## calcium chromium fluoride CaCrF5 (space group P2_1/c, #14)
r2SCAN+U results
electron effective mass m_e* along the c direction: 0.68 m₀
m_e* along b: 36 m₀

## rubidium lanthanum indium bromide RbLaIn2Br6 (space group R3, #146)
r2SCAN+rVV10 results
m_e* in the ab plane: 32 m₀
electron effective mass m_e* along the c direction: 45 m₀

## C13H14N4O5 (space group P-1, #2)
r2SCAN+rVV10 results
m_e* along b: 4.8 m₀

## calcium cerium plutonium nitride Ca3Ce2PuN6 (space group C2/m, #12)
r²SCAN results
effective mass of electrons at an angle of 3° to the crystallographic a axis: 6.0 m₀
electron mass 3° off the ab-plane normal: 15 m₀